Computed values

When Pt2Ni2AgRu3 (Amm2) is calculated with SG4 (remark: doubtful: the average over energy may be far from the value at the Fermi level itself, and can even change the other way), the density of states within about 0.4 eV of the Fermi energy is 1.390 states/eV per atom. We ran r2SCAN meta-GGA on TaV3Cu2 (P-1) and found that its density of states within about 0.4 eV of the Fermi energy is 0.852 states/eV per atom and its energy relative to the Amm2 ordering is 2.927 meV per atom. We ran DFT-LDA on Pd3Ni3GeSi5 (P4mm) (uniaxial strain ε = -3.6% along [110]) and found that its density of states within about 0.4 eV of the Fermi energy is 0.307 states/eV per atom. When ZrTiTa12W2 (Fm-3) (uniaxial strain ε = +3% along [110]) is calculated with AM05, the density of states within about 0.4 eV of the Fermi energy is 1.014 states/eV per atom. When HfMo6P4 (P-6m2) (under 6 GPa) is calculated with DFT (PBEsol), the density of states within about 0.4 eV of the Fermi energy is 0.644 states/eV per atom. We ran rev-vdW-DF2 on In6PBi2Sb3 (Cm) and found that its density of states within about 0.4 eV of the Fermi energy is 0.109 states/eV per atom. We ran DFT (PBEsol) on Ta3Nb4Co6 (R-3m) and found that its density of states within about 0.4 eV of the Fermi energy is 1.025 states/eV per atom. We ran r2SCAN+rVV10 on Ba3Sr2CaPd3Ag3 (C2) (-2% (100) biaxial strain) and found that its density of states within about 0.4 eV of the Fermi energy is 0.485 states/eV per atom, its energy relative to the unstrained structure is 5.248 meV per atom and its mean in-plane stress σ∥ (positive = tensile) is -1.462 GPa.